PET-OMat-S (machine-learned potential) gives a LiNbO3-type LiReO3(11-20) slab (slab thickness = 5.1 Å) an E_surf of 1.0 J m-2. HSEsol predicts that the (11-20) surface of CaHg2 (P6/mmm) (12.2 Å film) (remark: doubtful: it includes the strain energy of another functional's geometry) has an E_surf of 0.9 J m-2.